crystal & case & method & remark & E$_B$(Mo 3d5/2) (E$_F$ = 0, calibrated to one experimental line) [eV] & ΔBE(Mo 3d5/2) vs. the substrate peak [eV] \\
\hline
Mo(110) slab with a p(2×1) array of O adatoms in threefold-coordinated hollows (½ monolayer) & surface Mo atom (bonded to O and 10 Mo, and to O and C of the adsorbate; 1.1 Å below the adsorbate-free surface's top heavy atom; one of 2 alike) beside intact adsorbed tricarbonyl(2,3-dimethylbutadiene)ruthenium, coverage = 0.89/nm2 & PBEsol ΔSCF on r²SCAN+rVV10 geometries & its lab check passed, but had no case like this; at best metastable, as a reacted form is lower & 228.10 & 0.20 \\